Within harmonic transition-state theory on optB88-vdW//rev-vdW-DF2, the reaction CH3CH2OH* → CH3CH2O* + H* on Rh(111) precovered with 3.0 PF3 per nm² (1.01 nm² cell) (remark: the same calculation in rev-vdW-DF2 missed its lab check on clean surfaces' barriers) is found to have a log10 of the forward rate constant in s⁻¹ (200 °C) of 5.9, a log10 of the forward rate constant in s⁻¹ (300 °C) of 7.2, a log10 of the forward rate constant in s⁻¹ (400 °C) of 8.1 and a log10 of the backward rate constant in s⁻¹ (300 °C, per site at unit coverages) of 5.4.
gaseous BH(iPr)2 (name: diisopropylborane) was studied in r²SCAN-D4//ωB97X-D3(BJ) (remark: this method's mean absolute error is over its lab check's limit), where its vertical ionization energy equals 9.34 eV.
Within PBEsol ΔSCF on r²SCAN+rVV10 geometries, a surface Cu atom (bonded to 9 Cu, and to B and Cl of the adsorbate; 0.1 Å above the adsorbate-free surface's top heavy atom) beside the adsorbed product of the step BCl3 → BCl2* + Cl* on bare (111)-oriented copper surface (at a coverage of 1.14/nm²) (remark: its lab check passed, but had no case like this; the product may have lower forms) is found to have a core-level Cu 2p3/2 binding energy (from the Fermi level, calibrated to one measured line) of 932.70 eV and a core-level Cu 2p3/2 binding-energy shift (relative to the substrate's own line) of -0.11 eV.
Within RPBE on r²SCAN geometries, vacancy-assisted Cu migration in RhSi (rhodium silicide) [Pnma, #62] (replacing silicon, paired with a silicon vacancy, b the shortest and c the longest axis) (remark: not checked against measurements) is found to have a solute-vacancy binding energy (positive if they attract) of 0.19 eV.